DFT results

Compound; Symmetry; Theory; Result
Ca2Cu3O5; Cmmm; r²SCAN; "√⟨u_a²⟩ of O at 298 K 0.077 angstrom; square root of the b-axis mean-square displacement of O at 298 K 0.074 angstrom; O c-axis RMS displacement at 298 K 0.118 angstrom"
Zn2GeSiN4; I-42m, #121; r²SCAN; "N c-axis RMS displacement at 298 K 0.062 angstrom; rms displacement of N perpendicular to c at 298 K 0.061 angstrom"
Li2In2SiS6; Cc; r²SCAN; "√⟨u_a²⟩ of Si at 298 K 0.094 angstrom; square root of the b-axis mean-square displacement of Si at 298 K 0.105 angstrom; Si c-axis RMS displacement at 298 K 0.096 angstrom; √⟨u_a²⟩ of S at 298 K 0.117 angstrom; square root of the b-axis mean-square displacement of S at 298 K 0.126 angstrom; S c-axis RMS displacement at 298 K 0.120 angstrom"
ordered Ba0.2Sr0.8O; C2/m, #12; r²SCAN; "√⟨u_a²⟩ of O at 298 K 0.093 angstrom; square root of the b-axis mean-square displacement of O at 298 K 0.093 angstrom; O c-axis RMS displacement at 298 K 0.093 angstrom"